Simulation summary

Calculations on Ni3Si (space group Pm-3m) with PET-OMat-S (machine-learned potential) yield a lowest optical phonon at the zone centre (negative if imaginary) of 191.1 cm⁻¹.